DFT results

Compound; Space group; Functional; Remark; Result
Cs3La2DyTe6; C2/m, No. 12; r²SCAN+rVV10; 4f levels left out; "theoretical minimum direct band gap 2.15 eV; theoretical E_g (with SOC) 1.51 eV; theoretical spin-orbit-corrected direct band-gap energy 2.04 eV"
Fr2NbAt6; I4/mmm; HSE06; -; theoretical minimum direct band gap 1.14 eV
CuCoZrS4; Imma, No. 74; HSE06; -; "theoretical minimum direct band gap 0.86 eV; theoretical E_g (with SOC) 0.86 eV"
AgZrBr6; C2/m, No. 12; HSE06; -; theoretical minimum direct band gap 1.01 eV
Bi6MnTe10; R-3m, No. 166; HSE06; -; theoretical minimum direct band gap 0.91 eV
ZrTeS; P3m1, No. 156; HSE06; -; "theoretical minimum direct band gap 0.85 eV; theoretical E_g (with SOC) 0.00 eV"
monoclinic cesium hydrogen sulfate; -; HSE06; -; "theoretical minimum direct band gap 7.44 eV; theoretical E_g (with SOC) 7.44 eV"
NaCuSnS3; P21/m, No. 11; HSE06; -; "theoretical minimum direct band gap 0.88 eV; theoretical E_g (with SOC) 0.87 eV; theoretical spin-orbit-corrected direct band-gap energy 0.88 eV"